First-principles data

Co₄FeNi₃(112̄0) surface (space group R3m), film thickness 3.7 Å
functional: r2SCAN
net spin moment: 1.7 Bohr magnetons per atom

TiSn2PtSe8 (space group P3m1), neutral O interstitial, 36-atom cell
functional: HSE06
calculated largest gap near E_F: 0.385 eV
calculated E_LUMO − E_HOMO: 0.385 eV

GaI₃Na₂ (space group C2/m), Te dopant on an I site (TeI) (site 1 of 2), 1/15 substitution
functional: r2SCAN
cell spin magnetic moment: 1 μ_B
maximum spin magnetic moment on a single atom: 0.190 μ_B

NbS₄Ti (space group P2/m)
functional: LDA
atomic volume: 18 A^3/atom

molybdenum diphosphide (space group Cmc2₁), Zr dopant on a Mo site (ZrMo), 1/12 substitution
functional: r2SCAN
DOS within ~0.4 eV of E_F: 0.203 states/eV per atom

Si₃Ti₂V(010) surface (space group Amm2), film thickness 3.7 Å
functional: PBEsol
remark: doubtful
DOS within ~0.2 eV of E_F: 0.962 states/eV per atom
maximum spin magnetic moment on a single atom: 0.525 μ_B
near-E_F spin polarization: -8.87 %

Ru₃V, slab cut parallel to the (111) plane, roughly 9 Å in thickness, outermost Ru sites occupied by Ni
functional: PBEsol
work function: 4.7 eV

Ag2GeTe3 (space group Imm2), (010) surface, 13.1 Å film
functional: MS0
DOS within ~0.2 eV of E_F: 0.250 states/eV per atom

As₄BeMgSn₂(100) surface (space group I4̄), film thickness 14.4 Å
functional: vdW-DF2
calculated minimum direct band gap: 0.962 eV

dimanganese boride(100) surface (space group I4/mcm), film thickness 10.0 Å
functional: PBEsol
remark: doubtful
work function: 3.7 eV

Y2ScZn (space group P4mm), (110) surface, 9.7 Å film
functional: HISS
remark: doubtful: it includes the strain energy of another functional's geometry
surface formation energy: 1.1 J m-2

Co₃Ga₂V (space group P4/mmm)
functional: r2SCAN
cell length a: 2.709 Å
lattice parameter c: 9.396 Å
density: 8.843 g cm⁻³
mean NN distance: 2.465 Å
minimum nearest-neighbour distance: 2.455 Å

AlCo₅(101̄0) surface (space group P6̄2m), film thickness 14.9 Å
functional: r2SCAN
surface formation energy: 2.5 J m-2

In₃Te(112̄0) surface (space group R3̄m), film thickness 6.2 Å
functional: LDA
remark: doubtful
DOS within ~0.2 eV of E_F: 0.261 states/eV per atom

AuPd₈(100) surface (space group I4/mmm), film thickness 16.5 Å
functional: r2SCAN
work function: 4.8 eV

Ga₇P₅Sb₂ (space group Cm), Zn dopant on a Ga site (ZnGa) (site 3 of 7), 1/21 substitution
functional: r2SCAN
substitution energy: 0.0 eV

AuCaZn₃(110) surface (space group Cmcm), film thickness 10.2 Å
functional: PBEsol
surface formation energy: 0.9 J m-2

AsBi₂La₈Sb₃Te₂ (space group P1̄)
functional: PET-OMat-S (machine-learned potential)
atomic volume: 35 A^3/atom

D022 TaPd3 (space group I4/mmm), In substituting for Pd (site 1 of 2), 1 in 27
functional: MS-PBEl
remark: doubtful: it includes the strain energy of another functional's geometry
substitution energy: 0.7 eV

M'-ytterbium tantalate(010) surface, film thickness 10.7 Å
functional: r2SCAN
remark: 4f levels left out
E_vac − E_VBM: 8.1 eV

nickel pyrovanadate (space group C2/m)
functional: PBEsol
remark: doubtful
conduction-band effective mass: 2.06 mₑ

HfMoNiTi(110) surface (space group P4mm), film thickness 11.2 Å
functional: HSE06
DOS within ~0.2 eV of E_F: 0.702 states/eV per atom

In₂Rh₂Zn (space group P4/mbm), neutral In-site vacancy (VIn), 30-atom supercell, referenced to the pure elements
functional: mBEEF
remark: doubtful: it includes the strain energy of another functional's geometry
energy of formation: 1.8 eV

Rh₅Sc₄Zr (space group P4/mmm)
functional: r2SCAN+D3(BJ)
ΔE_f: -1.1 eV atom⁻¹